crystal  space group  case  functional  remark  top zone-centre optical mode [cm^-1]
trigonal Be3Mg3S5Te  P3m1  -  DFT (r2SCAN)  without LO-TO splitting  624
cubic InNiSn  F-43m  -  hybrid DFT (HSE06)  without LO-TO splitting  179
MgAl2Se4  Fd-3m  -  AM05  without LO-TO splitting  367
tetragonal LiIr2Ge2  I4/mmm  -  MACE-MPA-0 (machine-learned potential)  without LO-TO splitting  274
cubic Ca2AuAs  Fm-3m  -  PET-OMat-S (machine-learned potential)  without LO-TO splitting  180
rhombohedral Nb2Mo3  R-3m  -  HSEsol  without LO-TO splitting  260
rhombohedral In2Al5Sb4As3  R3m  under an applied pressure of 3 GPa  hybrid DFT (HSE06)  without LO-TO splitting  390
orthorhombic CaY2O4  Cmcm  -  r2SCAN+D3(BJ)  without LO-TO splitting  611
antiperovskite La3InO  Pm-3m  [110] axis strained uniaxially by +0.75%  hybrid DFT (HSE06)  without LO-TO splitting  339
Au2AgIn  P4/mmm  -  DFT (PBEsol)  without LO-TO splitting  148
rhombohedral Hf2Ti3Pt  R-3m  -  hybrid DFT (HSE06)  without LO-TO splitting  376
ZrTe2  R-3m  +2.4% uniaxial strain along [11-20], other dimensions held  rVV10  without LO-TO splitting  195
Sr2Ni2GaGe  P4mm  -  DFT (PBEsol)  without LO-TO splitting  232
Sn2SSeTe2  P3m1  -  HSE06+D3(BJ)  without LO-TO splitting  289
tetragonal Ir4Ni2AlIn5  I4/mmm  -  DFT (PBEsol)  without LO-TO splitting  274
orthorhombic Ca2MgPd2  Immm  +1.6% equibiaxial strain in (001)  PET-OMAD-S (machine-learned potential)  without LO-TO splitting  267